DFT results

r2SCAN meta-GGA run on near-interface O vacancy with added NH, for a-HfO₂ on a-In₃GaZn₂O₈, d_int = 0.5 Å (in a-In₃GaZn₂O₈, from interface #1) (remark: one site in one model; a metastable level in HSE06; the glass itself may hold the carrier; the passivant doesn't stay bonded at the defect; includes a wider rearrangement of the stack; its depth differs with its charge; the same calculation in HSE06 missed its lab check) finished: transition level above valence band of amorphous In3GaZn2O8 (+2/+1) = 0.24 eV